PBE gives Al2GaMn2Ge (space group P4mm, no. 99) (-1.6% biaxial strain in the (001) plane) a magnetic moment of 0.6 μB/atom.